According to r2SCAN+rVV10, a free-standing (101) film of 8 cation layers cut from polar orthorhombic (Pca21) Hf0.5Zr0.5O2 (polar axis c, Hf and Zr in alternate planes, with 1 × (F⁻ added on the positive face and O replaced by F on the negative face) per 37 Å² cell) (remark: not checked against measurements) has a mean cation Bader charge in cation layer 1 (counted from the polarization's positive face) of 2.62 e, a mean cation Bader charge in cation layer 2 (counted from the polarization's positive face) of 2.66 e, a mean cation Bader charge in cation layer 3 (counted from the polarization's positive face) of 2.67 e, a mean cation Bader charge in cation layer 4 (counted from the polarization's positive face) of 2.67 e, a mean cation Bader charge in cation layer 5 (counted from the polarization's positive face) of 2.67 e and a mean cation Bader charge in cation layer 6 (counted from the polarization's positive face) of 2.67 e.

According to r2SCAN+rVV10, a free-standing (110) film of 8 cation layers cut from monoclinic (P21/c) HfO2 (at -1.5% biaxial strain, bare) (remark: not checked against measurements) has a mean cation Bader charge in cation layer 1 (counted from the surface, mean of both faces) of 2.57 e, a mean cation Bader charge in cation layer 2 (counted from the surface, mean of both faces) of 2.63 e, a mean cation Bader charge in cation layer 3 (counted from the surface, mean of both faces) of 2.64 e and a mean cation Bader charge in cation layer 4 (counted from the surface, mean of both faces) of 2.64 e.

At the r2SCAN+rVV10 level, a free-standing (100) slab of polar orthorhombic (Pca21) ZrO2 with 6 cation layers (P ∥ c, 4 H2O(ads) per face, 26 Å² cell) (remark: not checked against measurements; some molecules are loosely bound and turn easily; sensitive to the arrangement of H) shows a mean cation Bader charge in cation layer 1 (counted from the face with the higher vacuum level) of 2.68 e, a mean cation Bader charge in cation layer 2 (counted from the face with the higher vacuum level) of 2.68 e, a mean cation Bader charge in cation layer 3 (counted from the face with the higher vacuum level) of 2.68 e, a mean cation Bader charge in cation layer 4 (counted from the face with the higher vacuum level) of 2.68 e, a mean cation Bader charge in cation layer 5 (counted from the face with the higher vacuum level) of 2.68 e and a mean cation Bader charge in cation layer 6 (counted from the face with the higher vacuum level) of 2.70 e.